Calculated properties

## NiW2Se4Cl2 (P-3m1, no. 164)
HSE06 results
calculated band gap: 1.35 eV

## trifluorosulfonium tetrafluoroborate (P23, no. 195), element: S
BSE on r2SCAN results
depth of the S K edge's first peak under the conduction band by the Bethe-Salpeter equation: 8.1 eV
linear dichroism of the S K edge: 0.00 Mb

## MgCo6Ge2Si4 (P6/mmm, no. 191)
PBEsol results
shear modulus: 119 GPa
Young's modulus: 297 GPa

## Cu3Nb2O8 (P-1)
HSE06, on the structure from r2SCAN+U, of the electrons alone, at long wavelengths results
refractive index: 2.182
birefringence: 0.245

## BeGe4O9 (P6_3, no. 173)
HSE06 results
formation energy: -1.72 eV per atom

## B6O (R-3m), temperature: 300, grain: 20
Boltzmann equation in the hybrid HSE06 results
mean lattice thermal conductivity at 300 K by the Boltzmann equation in HSE06: 264.65 W/(m K)
lattice thermal conductivity in its worst direction at 300 K by the Boltzmann equation in HSE06: 213.03 W/(m K)
ratio of the best direction's lattice thermal conductivity to the worst's at 300 K by the Boltzmann equation in HSE06: 1.36
mean width of the phonons, as a share of their frequency, at 300 K by the Boltzmann equation in HSE06: 0.11 %
share of the lattice thermal conductivity that is tunnelling between modes at 300 K by the Boltzmann equation in HSE06: 0.20 %
mean lattice thermal conductivity in HSE06 at 300 K in grains of 20 nm: 19.4 W/(m K)

## Cd2B9N9 (P2/m, no. 10)
r2SCAN results
volume: 11.2 Å³ per atom

## Be3PdTe4 (P-4m2, no. 115), temperature: 300
HSE06 results
lattice thermal conductivity along c at 300 K by the Boltzmann equation in HSE06: 7.67 W/(m K)